First-principles data

1. ReMo₂TaS₈ (Pmm2, #25), -1.5% biaxial strain parallel to (010), zero out-of-plane strain: r2SCAN+D3(BJ) average nearest-neighbour interatomic distance 2.392 angstrom, d_min(S–first shell) 2.372 angstrom, longest S–neighbour distance in the first coordination sphere 2.427 angstrom
2. LiAg₂Cl₂Br (P3m1, #156), +3% biaxial strain parallel to (0001), zero out-of-plane strain: DFT-PBEsol average nearest-neighbour interatomic distance 2.736 angstrom, d_min(Cl–first shell) 2.656 angstrom, longest Cl–neighbour distance in the first coordination sphere 2.799 angstrom
3. ordered PtGe₀.₃₇₅Si₀.₆₂₅ (Pm, #6), under +3% shear between [010] and [100]: DFT (LDA) average nearest-neighbour interatomic distance 2.415 angstrom, d_min(Ge–first shell) 2.473 angstrom, longest Ge–neighbour distance in the first coordination sphere 2.942 angstrom
4. Ga₃Sc₂Y₃N₈ (Cm, #8), keeping the Y₃Sc₂In₃N₈ lattice: DFT-r2SCAN average nearest-neighbour interatomic distance 2.116 angstrom, average distance from the Ga site to its 6 nearest neighbors 2.343 angstrom
5. Si₅C₃ (Cm, #8), -2.4% biaxial strain parallel to (001), zero out-of-plane strain: DFT-r2SCAN average nearest-neighbour interatomic distance 1.831 angstrom, d_min(Si–first shell) 1.848 angstrom, longest Si–neighbour distance in the first coordination sphere 2.249 angstrom
6. smithsonite (ZnCO3) (R-3c), +3% biaxial strain in the (10-10) plane, other dimensions held: DFT-PBE average nearest-neighbour interatomic distance 1.470 angstrom, d_min(Zn–first shell) 2.149 angstrom, longest Zn–neighbour distance in the first coordination sphere 2.241 angstrom
7. ordered Ba₀.₅Sr₀.₅TiO₃ (Amm2, #38), +2.4% biaxial strain parallel to (001), zero out-of-plane strain: DFT-PBEsol average nearest-neighbour interatomic distance 2.058 angstrom, d_min(O–first shell) 1.865 angstrom, longest O–neighbour distance in the first coordination sphere 2.139 angstrom
8. CaTiO₃ (calcium titanate) (Pm-3m, #221), keeping the CaSnO₃ lattice: DFT-PBE average nearest-neighbour interatomic distance 2.202 angstrom, average distance from the Ti site to its 6 nearest neighbors 2.033 angstrom
9. Zr₃Si₃N₈ (P-6, #174), keeping the Ge₃Si₃N₈ lattice: DFT-PBEsol average nearest-neighbour interatomic distance 1.778 angstrom, average distance from the Zr site to its 4 nearest neighbors 2.026 angstrom
10. Sn₃CdO₄ (P3m1, #156), keeping the CdZn₃O₄ lattice: DFT-PBEsol average nearest-neighbour interatomic distance 2.080 angstrom, average distance from the Sn site to its 4 nearest neighbors 2.119 angstrom
11. SnMo₃Te₈ (Pmm2, #25), under +6.75% shear between [100] and [001]: rev-vdW-DF2 average nearest-neighbour interatomic distance 2.763 angstrom, d_min(Mo–first shell) 2.705 angstrom, longest Mo–neighbour distance in the first coordination sphere 2.880 angstrom
12. Al₇Ru₂Nb₃ (Fmmm, #69), -1.5% biaxial strain parallel to (100), zero out-of-plane strain: DFT-r2SCAN average nearest-neighbour interatomic distance 2.690 angstrom, d_min(Al–first shell) 2.696 angstrom, longest Al–neighbour distance in the first coordination sphere 2.813 angstrom
13. Bi₇Pt₄Sb (R3, #146), +1.6% biaxial strain parallel to (0001), zero out-of-plane strain: DFT-PBEsol average nearest-neighbour interatomic distance 2.773 angstrom, d_min(Sb–first shell) 2.716 angstrom, longest Sb–neighbour distance in the first coordination sphere 3.000 angstrom
14. Bi₂TaSbO₁₀ (P4mm, #99), keeping the TaNb₂SbO₁₀ lattice: DFT-PBEsol average nearest-neighbour interatomic distance 1.906 angstrom, average distance from the Bi site to its 5 nearest neighbors 1.971 angstrom
15. SiO₂ (silica) (Cc, #9), uniaxial [010] strain of -3.6%, laterally clamped: DFT-r2SCAN average nearest-neighbour interatomic distance 1.608 angstrom, d_min(Si–first shell) 1.604 angstrom, longest Si–neighbour distance in the first coordination sphere 1.618 angstrom
16. Sn5Ge2Si3 (R3m), +3% uniaxial strain along [0001], other dimensions held: DFT-PBE average nearest-neighbour interatomic distance 2.587 angstrom, d_min(Sn–first shell) 2.657 angstrom, longest Sn–neighbour distance in the first coordination sphere 2.946 angstrom
17. Sn₂CuAg₅ (Pm, #6), uniaxial [001] strain of -1.5%, laterally clamped: DFT (LDA) average nearest-neighbour interatomic distance 2.806 angstrom, d_min(Cu–first shell) 2.800 angstrom, longest Cu–neighbour distance in the first coordination sphere 2.934 angstrom
18. ordered Ge₀.₂₅Si₀.₇₅O₂ (C2, #5), +2% biaxial strain parallel to (100), zero out-of-plane strain: DFT (LDA) average nearest-neighbour interatomic distance 1.623 angstrom, d_min(Si–first shell) 1.609 angstrom, longest Si–neighbour distance in the first coordination sphere 1.619 angstrom
19. AgTaO₃ (silver tantalate) (Pm-3m, #221), keeping the KTaO₃ lattice: DFT-PBE average nearest-neighbour interatomic distance 2.176 angstrom, average distance from the Ag site to its 12 nearest neighbors 2.842 angstrom
20. CoNiO2 (P2/m), +2.4% biaxial strain in the (001) plane, other dimensions held: DFT (LDA) average nearest-neighbour interatomic distance 2.049 angstrom, d_min(Co–first shell) 2.049 angstrom, longest Co–neighbour distance in the first coordination sphere 2.089 angstrom
21. GaGe₂InTe₅ (P3m1, #156), keeping the ScGe₂InTe₅ lattice: rev-vdW-DF2 average nearest-neighbour interatomic distance 2.897 angstrom, average distance from the Ga site to its 6 nearest neighbors 2.961 angstrom
22. RuMo (P-6m2, #187), +1.6% biaxial strain parallel to (0001), zero out-of-plane strain: DFT-PBEsol average nearest-neighbour interatomic distance 2.725 angstrom, d_min(Mo–first shell) 2.725 angstrom, longest Mo–neighbour distance in the first coordination sphere 2.783 angstrom
23. ZnCuO₂ (P3m1, #156), under +1.12% shear between [1-100] and [0001]: DFT-r2SCAN average nearest-neighbour interatomic distance 1.943 angstrom, d_min(Zn–first shell) 1.941 angstrom, longest Zn–neighbour distance in the first coordination sphere 2.008 angstrom
24. WMoN2 (P3m1), +3.6% shear strain between [11-20] and [1-100]: DFT-PBE average nearest-neighbour interatomic distance 2.152 angstrom, d_min(W–first shell) 2.124 angstrom, longest W–neighbour distance in the first coordination sphere 2.263 angstrom